Calculations on the (11-20) surface of SrSnS3 (R-3) (6.8 Å film) with MS0 yield an ionization potential of 6.02 eV. Calculations on a neutral Bi-on-Te antisite (site 4 of 4) in BiTe2 (C2/m) (36-atom cell, Te-rich) with r2SCAN+D4+SOC (remark: doubtful: it includes the strain energy of another functional's geometry) yield a formation energy of 0.76 eV. With PET-OMat-S (machine-learned potential), we obtain for a neutral S interstitial (Sᵢ) in Sc₆S₅ (C2/m, no. 12) (S-rich limit, 33-atom supercell) a formation energy of -3.63 eV. With hybrid DFT (HSE06), we obtain for a (101) slab of TaPd (P4/mmm, no. 123) (t_film = 11.5 Å) a work function of 4.70 eV.